PBEsol gives Au on In's site in bixbyite In2O3 (Ia-3) (S6-symmetric In site, charge +2) an on-site force constant of Au along the softest direction of 33.9 eV/Å², an on-site force constant of Au along the intermediate principal axis of 45.0 eV/Å² and an on-site force constant of Au along the stiffest direction of 45.0 eV/Å².

r²SCAN gives substitutional Au on the C site (AuC) in beta-SiC (charge +3) an Au self-force constant (same in all directions) of 17.2 eV/Å².

r²SCAN predicts that substitutional Au on the Ga site (AuGa) in cubic GaAs (charge -2) has an Au self-force constant (same in all directions) of 6.1 eV/Å².

HSE06 predicts that substitutional Au on the Mg site (AuMg) in B1 MgO (charge +1, 2 unpaired electrons) has an Au self-force constant (same in all directions) of 23.0 eV/Å².

HSE06 predicts that substitutional Au on the Al site (AuAl) in 2H-AlN (charge -2) (remark: from a small supercell, whose images affect the defect strongly) has an on-site force constant of Au along the softest direction of 4.2 eV/Å², an on-site force constant of Au along the intermediate principal axis of 4.2 eV/Å² and an on-site force constant of Au along the stiffest direction of 8.2 eV/Å².